| crystal | theory | aluminum-hydrogen distance in the activated complex (bond being broken) [Å] | ν‡ (magnitude of the imaginary frequency, fixed slab) [cm-1] | net QTAIM charge on the adsorbate in the transition state [e] | zero-point energy contribution to the forward activation barrier [eV] |
|---|---|---|---|---|---|
| loss of one H atom from adsorbed AlH2 to the Al/Rh-terminated RhAl(110) surface, leaving AlH* and H* | rev-vdW-DF2 | 2.56 | 339 | 0.90 | -0.04 |